First-principles data

rVV10 run on trigonal AlF₄Ga₃S₄ in P3m1 finished: mean atomic volume = 19.6 A^3/atom